{"formula": "Si", "case": "Sb_Si–C_i complex, charge 0, spin 1/2, about Cs symmetry, nucleus: Si with 3 Si at 2.35 to 2.37 Å and 1 Sb at 2.66 Å, 5.86 Å from the atom with the most spin", "xc": "PBEsol on HSE06 geometries", "net spin on the atom (in its Voronoi cell) [electrons]": 0.080}
{"formula": "4H-SiC", "sg": "No. 186", "case": "N_C–N_i complex, 4H polytype, charge +1, spin 1/2, on the quasi-cubic site of C, about Cs symmetry, nucleus: Si with 1 N at 1.72 Å and 3 C at 1.84 to 1.90 Å, 2.51 Å from the atom with the most spin", "xc": "r2SCAN on HSE06 geometries", "net spin on the atom (in its Voronoi cell) [electrons]": 0.021}
{"formula": "GaN", "case": "Cu_Ga center, charge -1, spin 1/2, about Cs symmetry, nucleus: Cu with 4 N at 1.96 to 2.05 Å, part of the defect and with the most spin", "xc": "PBEsol on HSE06 geometries", "remark": "not a gapped ground state in this method", "net spin on the atom (in its Voronoi cell) [electrons]": 0.513}
{"formula": "alpha-quartz SiO2", "sg": "No. 154", "case": "O_i–O_i complex, charge +1, spin 1/2, about C2 symmetry, nucleus: Si with 4 O at 1.60 to 1.62 Å, 3.59 Å from the atom with the most spin, mean of 2 alike", "xc": "DD-PBE0 on HSE06 geometries", "net spin on the atom (in its Voronoi cell) [electrons]": 0.000}